OFR2 predicts that TaV5Rh2 (P-4m2) has a N(E) within ~0.2 eV of EF of 0.755 states/eV per atom. DFT-LDA predicts that ZrAl2Si (I4/mmm) has a N(E) within ~0.2 eV of EF of 0.422 states/eV per atom and an average electron speed at the Fermi level of 5.125 10⁵ m/s.